Computed values

When GaAlO3 (R32) is calculated with DFT (r2SCAN), the mean Bader charge (Ga) is 2.01 e, the mean Bader charge (Al) is 2.59 e and the mean Bader charge (O) is -1.53 e.
When RbCuVCl6 (C2, no. 5) is calculated with r2SCAN+U+rVV10, the mean Bader charge (Rb) is 0.89 e, the mean Bader charge (Cu) is 1.02 e, the mean Bader charge (V) is 1.78 e and the mean Bader charge (Cl) is -0.62 e.
We ran r2SCAN+U on Tl2MoF5 (C2/c, no. 15) and found that its mean Bader charge (Tl) is 0.88 e, its mean Bader charge (Mo) is 2.17 e and its mean Bader charge (F) is -0.79 e.
When CaAlGe (P-6m2, no. 187) is calculated with DFT (r2SCAN), the mean Bader charge (Ca) is 1.36 e, the mean Bader charge (Al) is 1.04 e and the mean Bader charge (Ge) is -2.39 e.
When Y4PTeS2 (P2/m, no. 10) is calculated with DFT (r2SCAN), the mean Bader charge (Y) is 1.73 e, the mean Bader charge (P) is -2.08 e, the mean Bader charge (Te) is -1.44 e and the mean Bader charge (S) is -1.71 e.
When Bi3GaS6 (Cmc21, no. 36) is calculated with r2SCAN+rVV10, the mean Bader charge (Bi) is 1.44 e, the mean Bader charge (Ga) is 1.30 e and the mean Bader charge (S) is -0.94 e.
When Li4InRh3O8 (R-3m, no. 166) is calculated with DFT (r2SCAN), the mean Bader charge (Li) is 0.91 e, the mean Bader charge (In) is 1.89 e, the mean Bader charge (Rh) is 1.28 e and the mean Bader charge (O) is -1.17 e.
We ran DFT (r2SCAN) on NbW2 (Fmmm, no. 69) and found that its mean Bader charge (Nb) is 0.51 e and its mean Bader charge (W) is -0.25 e.